DFT results

With RPBE//rev-vdW-DF2, we obtain for the reaction Ru(tmm)* → Ru(CH2C(CH)CH2)* + H* on Ru/Si-terminated CsCl-type RuSi(110) (tmm: trimethylenemethane) an activation barrier from the adsorbed reactant of 1.24 eV.